Task: estimate the LAK on r2SCAN geometries result for a Zn atom (neighbours O at 1.98, 2.03 and 2.09 Å; H at 1.71 Å; nearest metal Zn at 3.02 Å; 1.71 Å from the defect) at an O vacancy holding one H (charge -1; as H on metal; the missing O was bonded to 1 In, 1 Ga and 1 Zn; nearest metals Zn at 1.8 Å, In at 2.4 Å, Ga at 2.8 Å, In at 2.9 Å and Zn at 3.0 Å) in InGaZnO4 in a low-density amorphous state at 5.53 g/cm³ (remark: such values missed their lab check; a learned potential made the glass; metals trap two of the electrons, and in HSE06 such forms are almost never as stable as charge +1; includes a lasting rearrangement of the glass).
Answer: quadrupole coupling C_Q of ⁶⁷Zn 14.6 MHz and field-gradient asymmetry η 0.82

Task: estimate the r2SCAN meta-GGA result for a Zn atom (bonded to 3 O and 1 H; to 4 O without the defect; 1.84 Å from the defect) (the higher in coupling of 2 such) at an O vacancy holding one H (charge +1; as H on metal; the missing O was bonded to 1 Ga and 3 Zn; nearest metals Zn at 1.7 Å, Zn at 1.9 Å, Zn at 2.2 Å, Ga at 2.9 Å and Zn at 2.9 Å) in amorphous 1:3:6 indium-gallium-zinc oxide (remark: such values missed their lab check; a learned potential made the glass; the sign means little, as η is near 1).
Answer: quadrupole coupling C_Q of ⁶⁷Zn 23.5 MHz and field-gradient asymmetry η 0.97

Task: estimate the r2SCAN with semicore states result for a Zn atom (bonded to 4 O at 1.92 to 2.14 Å) in amorphous 4:1:1 indium-gallium-zinc oxide (melt-quench model no. 2, without defects) (remark: such values missed their lab check; a learned potential made the glass; the sign means little, as η is near 1).
Answer: quadrupole coupling C_Q of ⁶⁷Zn 35.5 MHz

Task: estimate the LAK on r2SCAN geometries result for a Zn atom (bonded to 5 O; 3.64 Å from the defect) at an O vacancy (charge 0; the missing O was bonded to 3 In and 1 Zn; nearest metals In at 2.0 Å, In at 2.4 Å, Zn at 2.6 Å, In at 2.8 Å and Zn at 3.4 Å) in amorphous In-Zn-O with In:Zn = 1:1 (remark: such values missed their lab check; a learned potential made the glass).
Answer: quadrupole coupling C_Q of ⁶⁷Zn 8.7 MHz

Task: estimate the r2SCAN meta-GGA result for a Zn atom (bonded to 4 O; 2.87 Å from the defect) at interstitial H (charge -1; as H on metal; nearest metals Zn at 1.7 Å, Zn at 1.8 Å, In at 2.7 Å, Zn at 2.7 Å and Zn at 2.9 Å) in amorphous In-Zn-O with In:Zn = 1:3 (remark: such values missed their lab check; a learned potential made the glass; usually not the lowest form at this charge; the sign means little, as η is near 1).
Answer: quadrupole coupling C_Q of ⁶⁷Zn -15.6 MHz and field-gradient asymmetry η 0.96

Q: What does LAK on r2SCAN geometries give for a Zn atom (bonded to 5 O; 2.78 Å from the defect) at an O vacancy holding two H (charge +2; as one H on metal and a hydroxyl; the missing O was bonded to 4 In; nearest metals In at 2.0 Å, In at 2.3 Å, In at 2.4 Å, In at 2.7 Å and In at 3.6 Å) in amorphous 2:1:1 indium-gallium-zinc oxide (remark: such values missed their lab check; a learned potential made the glass)?
A: The quadrupole coupling C_Q of ⁶⁷Zn is 14.1 MHz.

Q: What does r2SCAN with semicore states give for a Zn atom (bonded to 4 O at 1.85 to 2.05 Å) in amorphous In-Zn oxide (In:Zn = 1:2) (defect-free, quenched sample 2) (remark: such values missed their lab check; a learned potential made the glass)?
A: The quadrupole coupling C_Q of ⁶⁷Zn is -30.2 MHz.

Task: estimate the LAK on r2SCAN geometries result for a Zn atom (bonded to 5 O at 1.97 to 2.21 Å) in amorphous 1:3:2 indium-gallium-zinc oxide (melt-quench model no. 7, without defects) (remark: such values missed their lab check; a learned potential made the glass).
Answer: quadrupole coupling C_Q of ⁶⁷Zn 25.1 MHz